Calculated properties

We ran HISS on a Si₂Ge-back-bonded Ge dangling bond near the interface of SiO₂ with strain-free Si₀.₅Ge₀.₅(001) (0.5 Å into the Si0.5Ge0.5 from interface 2, total charge 0, reaction: Ge-H + HF → Ge-F + H2) (remark: one path at one site in one model; not checked against measurements) and found that its relative energy of the initial configuration (zero: neutral passivated defect alone + gaseous HF) is 0.12 eV, its energy of the activated complex (ref. charge-neutral passivated site alone and free HF) is 1.82 eV and its asymptotic reaction energy (separated reactants to separated products) is -0.09 eV. When a Ge dangling bond (backed by two O and one Ge) near the interface of GeO2 on Ge(001) (model 2) (1.1 Å into the amorphous GeO2 from interface 1, total charge 0, reaction: Ge-H + HF → Ge-F + H2) is calculated with r2SCAN (remark: one path at one site in one model; not checked against measurements), the relative energy of the initial configuration (zero: neutral passivated defect alone + gaseous HF) is -0.30 eV, the energy of the activated complex (ref. charge-neutral passivated site alone and free HF) is 1.27 eV, the EFS relative to isolated neutral passivated site + HF(g) is 0.02 eV and the asymptotic reaction energy (separated reactants to separated products) is -0.54 eV. We ran HSE06 on a N3≡Ga• dangling bond near the SiO₂/GaN polar-face interfaces (0.7 Å into the GaN from interface 1, the Ga face, (0001), of GaN against SiO2, total charge 0, reaction: among the atoms of Ga-H + HF, a step that breaks Ga-O and F-H and forms Ga-F and H-H) (remark: one path at one site in one model; the H2 is bound to the site; an end point may not be fully relaxed; not checked against measurements) and found that its relative energy of the initial configuration (zero: neutral passivated defect alone + gaseous HF) is -0.02 eV.